Calculated properties

As measured, Bi4Ge3O12 (I-43d) has a band gap of 4.1 eV (eulytite, 298 K, approximate value). HSE gives eulytine-type Bi₄Ge₃O₁₂ a calculated energy gap of 4.99 eV. phonons alone in r2SCAN, at 300 K gives ScHf₅N₅ (space group C2/m, no. 12) a mean free path of conduction electrons at 300 K with the r2SCAN meta-GGA of 5.6 nm. HSE06 with spin-orbit coupling where it matters, at 300 K predicts that Mg₂Ge₂As₃P (space group C2, no. 5) has an electron density-of-states effective mass (HSE06) of 0.15 m0. r²SCAN gives V₁₂CoGa₃ (space group Pmmm, no. 47) a density of 6.94 g/cm3, a decomposition energy (negative if stable) of 36 meV atom⁻¹, an E_coh of 4.54 eV per atom and a N(EF) of 1.07 per eV per atom.